At the r2SCAN level, AlY3F12 (space group Im-3m, no. 229) shows a volume of 18.4 Å³ per atom.